Within r2SCAN+rVV10, rock-salt Zn₀.₆₇Mg₀.₃₃O with 4.17% Zr substitution and 4.17% compensating cation vacancies (both per cation site) (stress-free, Zn₂₈Mg₁₆Zr₂O₄₈ SQS supercell, one configuration) is found to have a volume per cation site of 19.26 Å³.
polar orthorhombic ZrO₂ (S.G. 29, Pca21), 1.56% O site vacancies, uncompensated ((111) thin film, ε_biaxial = +2%, Zr₃₂O₆₃ supercell, coherent switching via Pbcm with oxygen passing through the cation layers) was studied in r2SCAN+rVV10, where its volume per cation site (at the transition state) equals 33.93 Å³ and its calculated band gap (at the transition state) equals 1.96 eV.
Within r2SCAN+rVV10, calcium and titanium co-doped Al₀.₆₇Sc₀.₃₃N, hexagonal BN-like polymorph with planarity enforced, 4.17% and 4.17% of cation sites respectively (stress-free, Al₂₈Sc₁₆Ti₂Ca₂N₄₈ SQS supercell, one configuration) is found to have a volume per cation site of 22.45 Å³ and a c/a ratio of 1.240.
Within r2SCAN+rVV10, polar orthorhombic (Pca21) HfO2 with Y on 6.25% of the cation sites and compensating vacancies on 1.56% of the O sites ((111) film at +2% biaxial strain, one quasi-random Hf30Y2O63 cell, uniform polarization reversal with oxygen crossing the cation planes, through Pbcm) is found to have a volume per cation site (at the transition state) of 33.67 Å³ and a calculated band gap (at the transition state) of 3.90 eV.